Calculated properties

crystal, system, method, shortest F–Ru interatomic distance involving the solute [Å], F solute charge from Bader analysis [e], Voronoi volume VV of solute F [Å³]
F at the (11-24)[1-100] symmetric tilt grain boundary of hcp Ru, "most energetically favourable site, 1 impurity atom per 0.65 nm²", r²SCAN, 2.09, -0.72, 13.9